Calculated properties

ZnEt2 adsorbed on amorphous HfO2 with 6.7 F per nm², adsorbed as the whole molecule, 0.84 per square nanometre by r2SCAN+rVV10 (remark: one small patch, and a learned potential made the glass; the surface is metastable, as it has a lower form; a bond of the surface opens) → shortest bond from adsorbate Zn to surface Hf 2.94 Å, shortest bond from adsorbate C to surface Hf 2.59 Å, shortest bond from adsorbate H to surface Hf 2.28 Å, largest Zn-C bond length change upon adsorption 0.067 Å
α-cristobalite SiO₂(101) with 4.9 Q³ silanols/nm², surface O atom (bonded to H and Si, and to Hf of the adsorbate; 0.1 Å below the adsorbate-free surface's top heavy atom) beside the adsorbed product of the step La-O-H* + HfCl4 → La-O-HfCl3* + HCl (earlier: LaCp3 binds at O-H and loses Cp as CpH, then H2O replaces the grafted group's Cp with OH, releasing CpH (twice)), surface coverage 0.61 nm⁻² by r2SCAN on r2SCAN+rVV10 geometries (remark: the product may have lower forms) → ground-state q_Bader(O) -1.48 e, atoms-in-molecules (AIM) charge on O with the core vacancy present and its charge counted -0.97 e
Mo(110) bearing 3.6 terrace Cl per nm², etch step *MoOCl2 + *Cl → MoOCl3(g) (the Mo is an adatom, and takes Cl from the terrace), 1.12 nm² surface cell by r2SCAN+rVV10 (remark: the saddle may be that of another motion) → Bader atomic charge of the reacting chlorine atom in the transition-state structure -0.64 e
amorphous In-Ga oxide (In:Ga = 1:1), In atom (bonded to 6 O; 3.88 Å from the defect) at an O vacancy holding two H (charge 0; as two H on metals; the missing O was bonded to 1 In and 2 Ga; nearest metals Ga at 1.8 Å, In at 2.1 Å, Ga at 2.9 Å, Ga at 3.0 Å and Ga at 3.3 Å) by r2SCAN meta-GGA (remark: such values missed their lab check, which had only other elements; a learned potential made the glass; includes a lasting rearrangement of the glass) → indium-115 quadrupolar coupling C_Q -240 MHz, η (EFG) 0.29
complex of HfHF₃ with Al(CH₃)₂F formed when HfF₄ and AlH(CH₃)₂ exchange ligands in the gas phase, singlet state by PBE0-D3(BJ)//ωB97X-D3(BJ) (remark: not checked against measurements) → relative enthalpy at 298 K (vs. separated reactants) -119.7 kJ/mol
isolated system of one neutral strontium atom and one neutral osmium atom, CM-frame energies, classical scattering off the repulsive wall of the lowest electronic state found by scalar-relativistic LDA (remark: not checked against measurements) → σ_m at 100 eV 4.81 Å², σ_m at 300 eV 3.22 Å², σ_m at 1000 eV 1.88 Å², σ_m at 3000 eV 1.04 Å²
O vacancy holding one H in amorphous Ga-Zn oxide (Ga:Zn = 2:1), q = -1, d(H–Ga) = 1.57 Å, d(H–Zn) = 2.01 Å, d_min(H···O) = 2.57 Å by r2SCAN meta-GGA (remark: a learned potential made the glass; this method's wavenumbers just missed their lab check) → highest harmonic vibrational frequency of H 1885 1/cm, Bader net charge on hydrogen -0.43 e
electron-induced heterolytic cleavage SiHFClI → SiHFCl⁺ + I⁻ in the gas phase by r2SCAN-D4//ωB97X-D3(BJ) (remark: not checked against measurements) → thermodynamic energy threshold E_thr at 0 K 8.34 eV